r²SCAN run on zinc-blende Ge0.5Si0.5, B_i center (remark: this charge state isn't settled) finished: d_NN(B–Si) at q = -1 = 1.98 Å
HSE06 run on α-quartz silica (#154), B_O center (remark: this charge state isn't settled) finished: d_NN(B–Si) at q = -1 = 1.86 Å, B displacement from the ideal lattice site, charge state -1 = 0.39 Å, d_NN(B–Si) at q = -2 = 1.88 Å, B displacement from the ideal lattice site, charge state -2 = 0.51 Å
DD-RSH-CAM run on ordered Ge0.25Si0.75 (#115), B_i center, chemically ordered alloy (remark: the guest may have taken a host atom's site; this charge state isn't settled) finished: d_NN(B–Si) at q = +1 = 2.05 Å